Calculated properties

Task: estimate the r2SCAN result for Pd₈Bi₂Sb [Immm].
Answer: modulus of the antimony nuclear quadrupole coupling e²Qq/h 75.7 MHz and highest-frequency Sb NQR line 21.8 MHz